DFT results

EV93 gives CuGeO3 (space group C2/m, monoclinic) (remark: not the ground state) a largest spin moment on one atom of 0.633 μB.
r2SCAN+D3(BJ) gives VB2F8 (space group C2/m, monoclinic) a largest spin moment on one atom of 2.453 μB.
BEEF-vdW gives BaRhBiO6(11-20) (space group P312, trigonal) (8.1 Å film) a largest spin moment on one atom of 0.394 μB.
vdW-DF predicts that Lu2MnSe4 (space group I41/amd, tetragonal) has a largest spin moment on one atom of 4.360 μB.
DFT (r2SCAN) predicts that LaCrS3(010) (space group Pnma, orthorhombic) (5.7 Å film) has a largest spin moment on one atom of 2.831 μB.
DFT (r2SCAN) gives niobium on the silicon site (Nb_Si) in wurtzite-derived BeSiN2 (1 in 8) (remark: doubtful: two programs disagree under PBEsol) a largest spin moment on one atom of 0.479 μB.
PBEsol+U gives Cs2UBr6 (space group Fm-3m, cubic) a largest spin moment on one atom of 2.118 μB.
DFT (r2SCAN) gives MgLa2VO6(11-20) (space group R-3, rhombohedral) (8.3 Å film) (remark: doubtful: the result may have an error that comes from the set-up or the analysis) a largest spin moment on one atom of 0.810 μB.
hybrid DFT (HSE06) gives a nanosheet of TiCr3Te8 (space group R-3m, rhombohedral) (1 layer) a largest spin moment on one atom of 3.220 μB.
r2SCAN+rVV10 predicts that VTaO4 (space group I41md, tetragonal) has a largest spin moment on one atom of 1.611 μB.
DFT (PBEsol) gives Nb substituting for Si in MgSiO3 post-perovskite (space group Cmcm) (1 in 12) (remark: doubtful: two programs disagree under PBEsol) a largest spin moment on one atom of 0.473 μB.
PBEsol+SOC predicts that Mg2VI6 (space group P-31m, trigonal) has a largest spin moment on one atom of 2.591 μB and a largest orbital moment on one atom, in size of 0.031 μB.
RS-DDH predicts that arsenic on the selenium site (As_Se) in Ca2SeTe (space group P4/mmm, tetragonal) (25% As) (remark: doubtful: differences from other cells or methods may come from unequal k-meshes, smearings or other settings) has a largest spin moment on one atom of 0.565 μB.
TASK predicts that Li4NpO5 (space group I4/m) has a largest spin moment on one atom of 1.382 μB.
MS0 gives Cs2MnI6 (space group Fm-3m) a largest spin moment on one atom of 3.333 μB.
DFT (PBEsol) gives RbTiSe2(001) (space group C2/c, monoclinic) (5.5 Å film) a largest spin moment on one atom of 0.746 μB.